Simulation summary

gas-phase reaction Se(vinyl)2 → Se(vinyl) + vinyl; a collision-limit estimate on PBE0-D3(BJ) (remark: not checked against measurements); log10 k∞ (s⁻¹), upper bound, 200 °C: -13.8; log10 k∞ (s⁻¹), upper bound, 300 °C: -8.1; log10 k∞ (s⁻¹), upper bound, 400 °C: -4.1
the gas-phase reaction Sn(C5Me5)2 → Sn(C5Me5) + C5Me5; a collision-limit estimate on ωB97M-V//PBE0-D3(BJ) (remark: not checked against measurements); log10 k∞ (s⁻¹), upper bound, 200 °C: -5.0; log10 k∞ (s⁻¹), upper bound, 300 °C: -0.5; log10 k∞ (s⁻¹), upper bound, 400 °C: 2.7
gas-phase reaction ZnCl(OEt) → Zn(OEt) + Cl; a collision-limit estimate on CCSD(T)//PBE0-D3(BJ) (remark: not checked against measurements); log10 k∞ (s⁻¹), upper bound, 200 °C: -31.7; log10 k∞ (s⁻¹), upper bound, 300 °C: -23.3; log10 k∞ (s⁻¹), upper bound, 400 °C: -17.3
gas-phase reaction MoCl4(OH) → MoCl3(OH) + Cl; a collision-limit estimate on CCSD(T)//PBE0-D3(BJ) (remark: not checked against measurements); log10 k∞ (s⁻¹), upper bound, 200 °C: -6.0; log10 k∞ (s⁻¹), upper bound, 300 °C: -2.0; log10 k∞ (s⁻¹), upper bound, 400 °C: 0.9